Within dielectric-dependent r2SCAN hybrid on r2SCAN geometries, F interstitial at the interstitial-type Frank partial dislocation in cubic Si [Fd3̄m] (Burgers vector 1/3⟨111⟩, line along ⟨110⟩, fault plane (111), core structure: 5/7 ring, with every atom fourfold, one defect per 15.4 Å of line) (remark: the same calculation in r2SCAN missed its lab check) is found to have a binding energy to the dislocation in charge state +1 (positive = attractive) of 1.20 eV. B on C's site at the Si core of the basal 90° Shockley partial in SiC [P63mc] (4H polytype, Burgers vector 1/3⟨1-100⟩, line along ⟨11-20⟩, glide plane (0001), core structure: glide set, with the double-period reconstruction, one defect per 12.3 Å of line) was studied in DFT (r2SCAN) (remark: this method missed its lab check in Si), where its binding energy to the dislocation in charge state -1 (positive = attractive) equals 0.94 eV, its binding energy to the dislocation in charge state +1 (positive = attractive) equals 2.82 eV and its binding energy to the dislocation in charge state 0 (positive = attractive) equals 1.50 eV.